DFT results

formula	case	theory	Qst [kJ mol⁻¹]	barrier to diffusion through the crystal [RT]
STF-framework SiO2 at a temperature of 309 K and a pressure of 1 bar	unary SF6 adsorption	PBE-D4	45.9	3.69